Calculated properties

GGA-PBEsol run on CrFeCo3Cu3 [P-4m2] finished: formation energy per atom = 0.2 eV atom⁻¹
vdW-DF run on Hf4CNS2 [P312] (remark: doubtful: it includes the strain energy of another functional's geometry) finished: formation energy per atom = -1.5 eV atom⁻¹
rev-vdW-DF2 run on WReSe3Te [P3m1] finished: formation energy per atom = -0.2 eV atom⁻¹
GGA-PBE run on Mg3HgF8 [C2/m] finished: formation energy per atom = -3.0 eV atom⁻¹
r²SCAN run on Mg2Zn3O5 [R3m] (remark: doubtful: it includes the strain energy of another functional's geometry) finished: formation energy per atom = -2.2 eV atom⁻¹
PBE+U run on GdRu2SiC [Cmcm] finished: formation energy per atom = -0.6 eV atom⁻¹
GGA-PBEsol run on YInN2 [P4/mmm] finished: formation energy per atom = -0.9 eV atom⁻¹
PET-OMat-S (machine-learned potential) run on TaWCo6 [P-6m2] finished: formation energy per atom = -0.2 eV atom⁻¹